First-principles data

- Sn2Y2La2O (space group I4/mmm, #139): SevenNet-l3i5 (machine-learned potential) Hill shear modulus 21.39 GPa, E_Hill 58.47 GPa, elastic stiffness coefficient c11 116.8 GPa, elastic stiffness coefficient c12 63.86 GPa, elastic stiffness coefficient c13 53.55 GPa, elastic stiffness coefficient c33 91.31 GPa